## La4Pt3Si (Pmm2, #25)
r2SCAN+rVV10 results
bulk modulus: 86 GPa

## Sr2RhZn (R3m, #160)
r2SCAN+rVV10 results
shear modulus: 11 GPa
Young's modulus: 28 GPa

## Ca4Zr3IrV8O32 (C2, #5)
r²SCAN results
density: 4.28 g/cm³
energy above competing phases: 65 meV/atom
cohesive energy: 6.17 eV/atom

## In2SiS4 (C2/m, #12)
r²SCAN results
volume: 21 Å³/atom